DFT results

Formula	Symmetry	System	Functional	Remark	Result
amorphous oxide with a metal composition of In:Ga:Zn = 1:4:1	-	Ga atom (bonded to 5 O; 3.34 Å from the defect) at interstitial H (charge -1; as H on metal; nearest metals Ga at 1.7 Å, Zn at 1.8 Å, Ga at 2.8 Å, Ga at 3.0 Å and Ga at 3.1 Å)	r2SCAN	not checked against measurements; a learned potential made the glass; usually not the lowest form at this charge; without the cell's charged background, about 0.2 eV higher per unit of positive charge; with the core hole its sign may differ	initial-state chemical shift of the Ga 1s binding energy from its mean in the defect-free film -0.33 eV; change in the atom's initial-state Ga 1s binding energy on introducing the defect -0.17 eV
Mo(N(CH3)2)4* on Si-terminated Mo5Si3(110)	-	-	optB88-vdW//rev-vdW-DF2	the same calculation in rev-vdW-DF2 missed its lab check on binding energies; some starts fell apart, so it may be short-lived	Gibbs adsorption energy within the harmonic approximation at 200 °C and 10 Pa -0.78 eV; Gibbs adsorption energy within the harmonic approximation at 300 °C and 10 Pa -0.42 eV; Gibbs adsorption energy within the harmonic approximation at 400 °C and 10 Pa -0.07 eV
wurtzite AlN with Be on 12.5% of the cation sites and Zr on 12.5% of the cation sites	-	stress-free, one quasi-random Al36Be6Zr6N48 cell, lowest unconstrained path found for polarization reversal in 48 formula units	r2SCAN	not checked against measurements	polarization reversal barrier 52.5 meV per formula unit
hydroxylated bixbyite In2O3(111), with 3.4 bridging OH per nm²	-	reaction O-SnBr3* + H2O → O-SnBr2(OH)* + HBr (co-reactant's ligand exchange; following O-H* + SnBr4 → O-SnBr3* + HBr; the grafted Sn is bonded to one O and one OH of the surface), 1.78 nm² cell	transition-state theory on rev-vdW-DF2//r2SCAN+rVV10	r2SCAN+rVV10 missed its lab check on barriers; a higher saddle may lie on the way; a lower path may exist; the barrier may be largely the molecule's release from another site; the products lie above the transition state	log10 of the reaction rate per free site in s⁻¹ from the gas at 1 Torr and 200 °C -1.9; log10 of the reaction rate per free site in s⁻¹ from the gas at 1 Torr and 300 °C -1.0; log10 of the reaction rate per free site in s⁻¹ from the gas at 1 Torr and 400 °C -0.3; log10 of the surface reaction rate constant in s⁻¹, starting from the adsorbed state, at 100 °C -4.0; log10 of the surface reaction rate constant in s⁻¹, starting from the adsorbed state, at 200 °C -0.2; log10 of the surface reaction rate constant in s⁻¹, starting from the adsorbed state, at 300 °C 2.2
bare TiN(100)	-	Cl atom (in Cl4W; bonded to W, and to Ti of the surface; one of 4 alike) of reacted WCl6 (split into Cl4W (on N and Ti) and 2 × Cl (on Ti)), coverage 0.86 per nm²	r2SCAN ΔSCF on r2SCAN+rVV10 geometries	its lab check passed, but had no case like this; other products may be lower	E_B(Cl 2p3/2) (E_F = 0, calibrated to one experimental line) 199.12 eV
α-cristobalite SiO2(101) with 4.9 single silanols per nm²	-	band of the Hf-O stretch of O bonded to Hf and O (mixed with the bend of OH bonded to Hf and Si; 2 modes per cell) at the reacting site after the step O-HfCl3* + H2O2 → O-HfCl2(OOH)* + HCl (earlier: HfCl4 binds at O-H and loses Cl as HCl), 1.6 nm² cell	rev-vdW-DF2	not checked against measurements; the product may have lower forms; less sure, as it couples to atoms that were held	IR intensity per cell with the field normal to the surface 2.5 km/mol
process that consumes HfF4(g), 3 SiCl4(g) and 6 H2(g) to deposit HfSi(s) and evolve 2 SiF2(g) and 12 HCl(g)	-	-	rev-vdW-DF2	this method missed its lab check, putting depositions too far uphill	ΔE_elec of reaction 11.84 eV; Gibbs reaction energy at 200 °C, all gases at 1 bar each 8.56 eV; Gibbs reaction energy at 300 °C, all gases at 1 bar each 7.88 eV; Gibbs reaction energy at 400 °C, all gases at 1 bar each 7.22 eV
diamond-cubic Ge	Fd-3m	In on Ge's site next to N on Ge's site, at the measured lattice, charge -1, spin 1/2, about C3v symmetry, nucleus: Ge with 4 Ge at 2.45 to 2.46 Å, 8.27 Å from the atom with the most spin, mean of 6 alike	DD-PBE0 on HSE06 geometries	the cell is far too small for this state; sensitive to the k-mesh	Voronoi spin population of the atom 0.009 electrons
reaction Mo((CH3)3CNH)((CH3)3CN)N* → Mo((CH3)3CN)N* + (CH3)3CNH* on Mo/N-terminated β-Mo2N(001)	-	-	RPBE//rev-vdW-DF2	this method puts whole depositions too far uphill; the program warned about an electronic state	reaction energy at infinite separation of the adsorbed species 0.75 eV
Br/Rh(111) with 16.1 Br atoms nm⁻² adsorbed on the originally clean surface	-	cell area 0.75 nm²	rev-vdW-DF2//r2SCAN+rVV10	a rebuilt layer, which a real surface needn't reach; r2SCAN+rVV10 missed its lab check on level shifts; r2SCAN+rVV10's magnetism here may be an artefact	work function Φ 6.63 eV; work function change relative to the unmodified surface 1.18 eV
amorphous Ga-Zn-O with Ga:Zn = 1:2	-	O atom (bonded to 1 Ga and 3 Zn; 3.22 Å from the defect) at an O vacancy (charge +2; the missing O was bonded to 1 Ga and 2 Zn; nearest metals Zn at 2.3 Å, Zn at 2.6 Å, Ga at 2.9 Å, Zn at 3.1 Å and Zn at 3.1 Å)	LAK on r2SCAN geometries	such values missed their lab check; a learned potential made the glass	¹⁷O quadrupole coupling constant (C_Q) -3.19 MHz
fluorinated alpha-phase Al2O3(1-102) carrying 8.2 on-top F and 8.2 bridging F per nm²	-	etch step *AlF + *O + HF(g) + HF(g) → *AlF-F + *O-H + HF(g), where F is shared with Al (HF splitting its H-F bond over AlF and O, with a second HF as the proton's relay), at a site with one Al that starts bonded to O at 1.83, O at 1.85, O at 1.88, O at 1.94, O at 2.00 and F at 1.93 Å, 1.22 nm² cell	HSE06-D3(BJ)//r2SCAN+rVV10	the surface is metastable, as it has a lower form	calculated band gap of the thin slab before the reaction step, including surface states 7.52 eV; energy of the highest occupied state of the initial slab, referenced to vacuum -12.47 eV; lowest unoccupied orbital energy of the initial slab on the absolute vacuum scale -4.95 eV
Hf0.5Zr0.5O2 in the antipolar Pbca structure with a cation-site Sn doping level of 6.25%	-	epitaxially strained to the (001) plane of the polar phase at 0% biaxial strain, in its own lowest-energy orientation, single Hf15Zr15Sn2O64 SQS	LDA	not checked against measurements	minimum pseudocubic lattice parameter 4.972 Å; intermediate pseudocubic lattice parameter 4.996 Å; length of the longest pseudocubic cell edge 5.201 Å
excess Ca atom in non-crystalline Ga2O3	-	Fermi level in the centre of the gap	r2SCAN	not checked against measurements; a learned potential made the glass	lowest-energy charge state 2 e
AlMe2(OiPr) adsorbed on GaN(0001), with OH on three in four of the top Ga atoms and H2O on the rest	-	coverage 0.95 per nm², reacted: AlC5H14O (with H from the surface, on O)	HSE06-D3//r2SCAN+rVV10	not checked against measurements; the slab has an unscreened polarization field; counts from the monomer, though the vapour can be largely dimers; the surface is metastable, as it has a lower form; other products may be lower	energy of reactive adsorption from the gas phase, negative for exothermic adsorption -2.24 eV
amorphous In-Ga-O with In:Ga = 1:5	-	O atom (bonded to 4 Ga; to 3 Ga without the defect; 3.78 Å from the defect) at an O vacancy (charge +2; the missing O was bonded to 3 Ga; nearest metals Ga at 2.0 Å, Ga at 2.0 Å, Ga at 2.3 Å, Ga at 2.8 Å and Ga at 3.0 Å)	LAK on r2SCAN geometries	such values missed their lab check; a learned potential made the glass	¹⁷O quadrupole coupling constant (C_Q) 3.97 MHz